We ran DFT-r2SCAN on Mg4CuGa5 (space group I4) and found that its imaginary part of the dielectric constant due to interband transitions at 3 eV is 16 and its imaginary part of the dielectric constant due to interband transitions at 5 eV is 3.7.
We ran DFT-r2SCAN on Nb₄C₂BiAs (space group P-6m2) and found that its imaginary part of the dielectric constant due to interband transitions at 3 eV is 13 and its imaginary part of the dielectric constant due to interband transitions at 5 eV is 12.
When TcRu3 (space group P63/mmc) is calculated with DFT-r2SCAN, the imaginary part of the dielectric constant due to interband transitions at 3 eV is 37 and the imaginary part of the dielectric constant due to interband transitions at 5 eV is 9.7.
We ran DFT-r2SCAN on Sc5Ir2Au2 (space group Cmce) and found that its imaginary part of the dielectric constant due to interband transitions at 0.5 eV is 81, its imaginary part of the dielectric constant due to interband transitions at 0.75 eV is 41, its imaginary part of the dielectric constant due to interband transitions at 1 eV is 38, its imaginary part of the dielectric constant due to interband transitions at 1.25 eV is 30, its imaginary part of the dielectric constant due to interband transitions at 1.5 eV is 26 and its imaginary part of the dielectric constant due to interband transitions at 2 eV is 18.
When Mg₈Pd₂Sn (space group Imm2) is calculated with DFT-r2SCAN, the imaginary part of the dielectric constant due to interband transitions at 0.5 eV is 80, the imaginary part of the dielectric constant due to interband transitions at 0.75 eV is 59, the imaginary part of the dielectric constant due to interband transitions at 1 eV is 42, the imaginary part of the dielectric constant due to interband transitions at 1.25 eV is 33, the imaginary part of the dielectric constant due to interband transitions at 1.5 eV is 32 and the imaginary part of the dielectric constant due to interband transitions at 2 eV is 24.
When NdPtGa (space group Pnma) is calculated with DFT-r2SCAN, the imaginary part of the dielectric constant due to interband transitions at 3 eV is 9.4 and the imaginary part of the dielectric constant due to interband transitions at 5 eV is 8.3.
We ran DFT-r2SCAN on NdMgPt (space group P-62m) and found that its imaginary part of the dielectric constant due to interband transitions at 0.5 eV is 73, its imaginary part of the dielectric constant due to interband transitions at 0.75 eV is 52, its imaginary part of the dielectric constant due to interband transitions at 1 eV is 39, its imaginary part of the dielectric constant due to interband transitions at 1.25 eV is 27, its imaginary part of the dielectric constant due to interband transitions at 1.5 eV is 17 and its imaginary part of the dielectric constant due to interband transitions at 2 eV is 20.
When Sc₆Pd₅Cu (space group Immm) is calculated with DFT-r2SCAN, the imaginary part of the dielectric constant due to interband transitions at 0.5 eV is 25, the imaginary part of the dielectric constant due to interband transitions at 0.75 eV is 11, the imaginary part of the dielectric constant due to interband transitions at 1 eV is 13, the imaginary part of the dielectric constant due to interband transitions at 1.25 eV is 12, the imaginary part of the dielectric constant due to interband transitions at 1.5 eV is 7.2 and the imaginary part of the dielectric constant due to interband transitions at 2 eV is 5.2.